{"compound": "surface reaction CH3OH(ads) + Cl(ads) → CH3O(ads) + HCl(ads) on Rh(211)", "method": "RPBE//rev-vdW-DF2", "remark": "freeing the products takes more than this barrier; only an estimate, as no saddle converged; a reactant or product has no intact minimum", "ETS − EIS, with the reactants adsorbed separately as the initial state [eV]": 1.28}
{"compound": "surface reaction NH3(ads) + O(ads) → NH2(ads) + OH(ads) on Ru(10-15)", "method": "rev-vdW-DF2", "remark": "this method missed its lab check", "ETS − EIS, with the reactants adsorbed separately as the initial state [eV]": 1.00}
{"compound": "surface reaction MoF6(ads) + Zn(ads) → MoF5(ads) + ZnF(ads) on Mo(110)", "method": "r2SCAN+rVV10//rev-vdW-DF2", "remark": "the same calculation in rev-vdW-DF2 missed its lab check; an adsorbed state has a lower form, perhaps behind a barrier; only an estimate, as no saddle converged; further bonds break past the saddle", "ETS − EIS, with the reactants adsorbed separately as the initial state [eV]": 0.71}
{"compound": "surface reaction CHCHCHCHCHO(ads) + O(ads) → CHCHCHCCHO(ads) + OH(ads) on Ir(111)", "method": "r2SCAN+rVV10//rev-vdW-DF2", "remark": "the same calculation in rev-vdW-DF2 missed its lab check", "ETS − EIS, with the reactants adsorbed separately as the initial state [eV]": 1.31}
{"compound": "the reaction MoBr4* + SiI3* → MoBr3* + SiBrI3* on Si-terminated Mo3Si(110)", "method": "r2SCAN+rVV10//rev-vdW-DF2", "remark": "the same calculation in rev-vdW-DF2 missed its lab check", "ETS − EIS, with the reactants adsorbed separately as the initial state [eV]": 1.00}
{"compound": "hydrogenation of the surface acac ligand to Hacac* by CH3CH2OH*, leaving CH3CH2O*, on Ni(111)", "system": "Hacac: acetylacetone (enol), acac: acetylacetonate", "method": "RPBE//rev-vdW-DF2", "remark": "a lower minimum lies just before the saddle", "ETS − EIS, with the reactants adsorbed separately as the initial state [eV]": 0.42}